crystal, space group, case, experimental value, theory, remark, result
CoNi₃ (112̄0) surface, "R3̄m, rhombohedral", d_slab = 4.9 Å, -, r2SCAN, -, density of states within about 0.2 eV of the Fermi energy 0.939 states/eV per atom; spin polarization P close to the Fermi level -70.16 %; maximum site-projected spin moment 2.101 Bohr magnetons
Hf₃Ti₃CoSb₂, "P6̄2m, hexagonal", -, -, r2SCAN, -, length of lattice vector a 7.579 Å; c-axis lattice parameter 3.436 Å; density ρ 9.534 g/cm^3; average distance from each atom to its closest neighbor 2.723 Å; average bond length from Ti to its 13 closest atoms 3.112 Å
La₃GdCd₁₂, "P6̄m2, hexagonal", -, -, HISS, doubtful: it includes the strain energy of another functional's geometry, formation energy referenced to the P63/mmc phases of GdCd₃ and LaCd₃ 5.267 meV/atom
Ti₆Pb₂O (101̄0) surface, "P3̄m1, trigonal", d_slab = 5.1 Å, -, vdW-DF2, -, calculated band gap E_g 0.00 eV
rock salt ScSe (110) surface, -, d_slab = 9.5 Å, -, r2SCAN, -, surface energy 0.90 J/m²
UIrSn (101̄0) surface, "P6̄2m, hexagonal", d_slab = 6.3 Å, -, PBEsol, -, surface energy 1.65 J/m²
NbV₂C₂ (112̄0) surface, "R3̄m, rhombohedral", d_slab = 10.5 Å, -, HSE03, doubtful: it includes the strain energy of another functional's geometry, surface energy 3.37 J/m²
rhombohedral LaGaO₃, -, "ruthenium substitutional on gallium (Ru_Ga), on 1 of 8 sublattice sites", -, BLYP, -, M_tot per cell 1 Bohr magnetons; maximum site-projected spin moment 0.724 Bohr magnetons
Hf3ZrRh2, P4/mmm, "(110) surface, 6.9 Å film", -, r2SCAN+D3(BJ)+SOC, -, density of states within about 0.2 eV of the Fermi energy 0.792 states/eV per atom
MnS₆F₂, "C2/m, monoclinic", -, -, HSE06+D3, not the ground state, volume per atom 19.4 Å³/atom
Sr₂GeO₄ (010) surface, "Fddd, orthorhombic", d_slab = 5.2 Å, -, HSE06, -, E_vac − E_CBM 2.23 eV
Mg2Pb5S5Se2, Cm, "neutral Se-on-Pb antisite (site 5 of 5), 42-atom cell, from the pure elements", -, HSE06, doubtful: it includes the strain energy of another functional's geometry, formation enthalpy 2.25 eV
Eu (0001) surface, "P6₃/mmc, hexagonal", d_slab = 12.2 Å, "bulk Eu (phase not stated): band gap 0 eV (metallic, no gap)", HSE06, -, calculated band gap E_g 0.00 eV
IrSbS (010) surface, "Pca2₁, orthorhombic", d_slab = 6.0 Å, -, r2SCAN, -, E_vac − E_CBM 4.50 eV
KCNSe (010) surface, "P2₁/c, monoclinic", d_slab = 3.7 Å, -, BEEF-vdW, -, calculated smallest valence-to-conduction band gap at the same k-point 3.111 eV
HfZr₃Ir₄Ni₄, "Cm, monoclinic", -, -, AM05, doubtful: it includes the strain energy of another functional's geometry, formation energy referenced to the Cmcm phases of HfIrNi and ZrIrNi 0.493 meV/atom